Simulation summary

Ga4SrO7 [P63/m]
functional: r²SCANh
computed band gap: 4.67 eV

CoAlB3O8H [Fmm2]
functional: hybrid DFT (HSE06)
computed band gap: 3.61 eV